Calculated properties

According to transition-state theory on ωB97M-V//r2SCAN+rVV10, the reaction [C6H6N]* + InMe3 → Me* + [C6H6N]InMe2 (InMe3 = trimethylindium) at a full inhibitor layer of aniline (bound by aniline + OH* → C6H6N* + H2O; 4.2 per nm²), less one molecule per cell, on amorphous HfO2 with 6.7 OH per 100 Å² of surface (1.19 nm² supercell, gas pressure 10 Pa) (remark: not checked against measurements; from a constrained structure, not a true saddle; one patch of a glass that a learned potential made; the products lie above the transition state; with estimated vibrations) has a log10 of the surface reaction rate constant relative to the adsorbed state, k in s⁻¹, T = 250 °C of 1.2. According to transition-state theory on ωB97M-V//r2SCAN+rVV10, the reaction Si(OH)(OtBu)3 → C12H27O4Si* + H* (by O-H scission, and then H2O leaves to the gas; Si(OH)(OtBu)3 = tris(tert-butoxy)(hydroxy)silane) at a full inhibitor layer of (dimethylamino)trimethylsilane (bound by SiMe3(NMe2) + H* → SiC3H9* + C2H7N; 2.8 per nm²) on amorphous SiO2 with 4.1 OH per nm² (1.45 nm² cell, gas at 10 Pa) (remark: not checked against measurements; a higher saddle may lie on the way; an unconfirmed saddle; one patch of a glass that a learned potential made; the slab has a lower form; with estimated vibrations) has a log10 of the surface reaction rate constant relative to the adsorbed state, k in s⁻¹, T = 250 °C of -11.2.